Computed values

[HSE06] m-hafnia, Si_{Hf}–Lu_{Hf} complex, charge 0, spin 1/2, about C1 symmetry, nucleus: Si with 5 O at 1.67 to 1.84 Å, part of the defect, 2.95 Å from the atom with the most spin (remark: a lower, rearranged state exists; the isotropic part lacks core polarization): ²⁹Si isotropic hf coupling (A_xx + A_yy + A_zz)/3 = 18.6 MHz, anisotropic part b of the silicon-29 hyperfine interaction (where A∥ = a + 2b) = -0.39 MHz
[HSE06] zircon-type hafnium orthosilicate, Fe_{Hf} center, charge -1, spin 5/2, about D2d symmetry, nucleus: Si with 4 O at 1.61 to 1.64 Å, 2.99 Å from the atom with the most spin, mean of 2 alike (remark: the isotropic part lacks core polarization): ²⁹Si isotropic hf coupling (A_xx + A_yy + A_zz)/3 = 1.20 MHz, anisotropic part b of the silicon-29 hyperfine interaction (where A∥ = a + 2b) = -0.52 MHz